| Formula | Space group | Theory | Cell volume per atom [Å3/atom] |
|---|---|---|---|
| In6Al2PtO8 | Fm-3m | DFT (r2SCAN) | 14.5 |